Q: What does r2SCAN+rVV10 give for Y2H2BrCl3 (space group P3m1, no. 156)?
A: The formation enthalpy is -2.0 eV per atom.

Q: What does r2SCAN+U give for KVPO4·H2O (space group Pmn21, no. 31)?
A: The volume per atom is 11 Å^3/atom.

Q: What does DFT-r2SCAN give for NiPd3Ge4 (space group Pm, no. 6)?
A: The spectral reflectance R(λ) at 450 nm is 54 %, the spectral reflectance R(λ) at 550 nm is 56 %, the spectral reflectance R(λ) at 633 nm is 55 % and the spectral reflectance R(λ) at 650 nm is 55 %.

Task: estimate the DFT-r2SCAN result for ZnGa4Al4 (space group I4/mmm).
Answer: C_abs/V of a small sphere in water (400–700 nm) 2.0 μm²/μm³ and C_abs/V of a small sphere in water (700–1350 nm) 0.71 μm²/μm³

Task: estimate the r2SCAN+rVV10 shifted to the HSE06 gap result for Cu2PuCl8 (space group P-1).
Answer: refractive index at 43° from [001] at a wavelength of 589 nm 1.96, index of refraction at 589 nm along a principal axis tilted 48° from b 2.28 and index of refraction at 589 nm along a principal axis tilted 46° from b 2.45

Task: estimate the DFT-r2SCAN result for Rh3CuAl4 (space group Pmmm, no. 47).
Answer: width of the energy range where the principal components of Re ε differ in sign 0.00 eV and absorptive part ε2 of the interband dielectric function averaged from 800 to 2500 nm 32

Q: What does DFT-r2SCAN give for ordered NaBr0.5Cl0.5 (space group R-3m, no. 166)?
A: The energy separation ΔE to the next valence band is 0.00 eV.

Task: estimate the DFT-r2SCAN result for Co2Pt (space group I4/mmm, no. 139).
Answer: electronic density of states at the Fermi level N(EF) 0.76 per eV per atom

Q: What does DFT-r2SCAN give for Sr3YZn4 (space group P4/mmm, no. 123)?
A: The elastic constant C11 is 58.3 GPa, the elastic constant C12 is 24.0 GPa, the elastic constant C13 is 20.4 GPa, the elastic constant C33 is 63.6 GPa, the elastic constant C44 is 24.2 GPa and the elastic constant C66 is 29.4 GPa.

Task: estimate the DFT-r2SCAN result for CaGdNi2P2 (space group P63/mmc, no. 194).
Answer: shortest Ni–P bond length 2.23 Å, shortest Gd–Ni bond length 2.96 Å and shortest Ca–P bond length 3.03 Å

Task: estimate the r2SCAN+U result for Ba3CoSb2O9 (space group P-3m1, no. 164).
Answer: energy offset ΔE to the next same-spin valence band 0.03 eV

Task: estimate the DFT-r2SCAN result for yavapaiite-type SrGe(PO4)2 (space group C2/m, no. 12).
Answer: elastic constant C44 59.9 GPa, elastic constant C55 50.2 GPa, elastic constant C66 68.4 GPa, elastic constant C15 -22.5 GPa, elastic constant C25 -17.6 GPa and elastic constant C35 -14.8 GPa

Q: What does DFT-r2SCAN give for CsRbNaF3 (space group P21/m, no. 11)?
A: The electron m* at 10° relative to the a–b plane normal is 0.45 m_e, the effective electron mass at 10° to the a direction is 0.52 m_e and the me* along b is 0.53 m_e.

Task: estimate the DFT-r2SCAN result for La5AlSn2 (space group I4/mcm, no. 140).
Answer: formation enthalpy -0.6 eV per atom

Task: estimate the DFT-r2SCAN result for V6GaGe (space group Pm-3, no. 200).
Answer: V-3d N(EF) per eV per V atom 1.37, Ga-4s N(EF) per eV per Ga atom 0.019, Ga-4p N(EF) per eV per Ga atom 0.30, Ge-4s N(EF) per eV per Ge atom 0.019 and Ge-4p N(EF) per eV per Ge atom 0.18

Q: What does DFT-r2SCAN give for Ir2Ga5 (space group C2/c, no. 15)?
A: The unscreened plasma frequency is 2.97 eV, the rms band velocity at the Fermi level is 5.98 ×10⁵ m/s, the resistivity–mean free path product (ρλ) is 37.0 ×10⁻¹⁶ Ω m², the minimum plasma energy ħω_p is 2.06 eV, the Drude plasma energy (maximum over directions) is 4.22 eV and the best-axis ρλ is 20.4 ×10⁻¹⁶ Ω m².